DFT results

With PBEsol ΔSCF on r²SCAN geometries, we obtain for a Zr atom (bonded to 7 O at 2.02 to 2.41 Å; 4.0 Å from the defect's centre; 2.7 Å into the orthorhombic Hf0.5Zr0.5O2 from the electrode's outer plane that the polarization points towards) at Cl on O's site (1.6 Å into the orthorhombic Hf0.5Zr0.5O2 from the electrode's outer plane that the polarization points towards) in a stack of orthorhombic-phase Hf0.5Zr0.5O2 with TiN(111) top and bottom electrodes (remark: atoms' shifts narrowly missed their lab check; one small model of the interface; includes a wider rearrangement of the stack; atoms move off their sites; the stack's own moments are left out; a final state screened by an electron from the metal, up to 1 eV under the poorly screened one; the oxide's binding energies are probably too high) a Fermi-referenced Zr 3d binding energy of the solid minus the vacuum-referenced value for ZrF4 gas of -9.14 eV.